Computed values

DFT (PBE) predicts that a 2D slab of GeBiGaSe4 has an electron affinity χ of 4.74 eV.
DFT (PBEsol) predicts that a 2D slab of arsenic(III) sulfide (As2S3) (in-plane uniaxial ε = +2%, ⊥ shortest lattice translation, other dimensions kept constant) has an electron affinity χ of 3.45 eV.
DFT (PBE) gives a 2D slab of germanium monoselenide (GeSe) (under an in-plane biaxial strain of -1%) (remark: doubtful) an electron affinity χ of 3.32 eV.
HSE06 hybrid DFT predicts that a sheet of Cu2WS4 (+4% biaxial strain in its plane) has an electron affinity χ of 4.28 eV.
DFT (PBE) predicts that a 2D slab of MoSSe (under an in-plane biaxial strain of +1%) (remark: doubtful) has an electron affinity χ of 4.63 eV.
HSE03 predicts that a sheet of Bi2ScSbTe6 (remark: doubtful) has an electron affinity χ of 4.00 eV.
DFT (PBE) gives a sheet of GeTe an electron affinity χ of 3.36 eV.
HSE06 hybrid DFT gives a 2D slab of WSeTe (uniaxially strained in-plane by +2%, normal to a shortest lattice vector) an electron affinity χ of 3.30 eV.